compound; case; theory; remark; Zn 1s binding energy shift in the initial-state approximation, relative to the Zn mean in the pristine film [eV]; defect-induced initial-state shift in the Zn 1s binding energy of the same atom [eV]
amorphous InGaZnO4; "Zn atom (bonded to 4 O; 2.62 Å from the defect) at interstitial H (charge -1; as a hydroxyl; nearest metals Ga at 2.4 Å, Zn at 2.6 Å, In at 2.8 Å, Ga at 3.1 Å and Zn at 3.3 Å)"; DFT (r2SCAN); "not checked against measurements; a learned potential made the glass; metals trap two of the electrons, and in HSE06 such forms are almost never as stable as charge +1; includes a lasting rearrangement of the glass; without the cell's charged background, about 0.2 eV higher per unit of positive charge; with the core hole its sign may differ"; -0.30; 0.12